Calculations on CaSeF (space group C2/m) with r2SCAN yield an orientationally averaged effective hole mass (harmonic average) of 2.686 m0.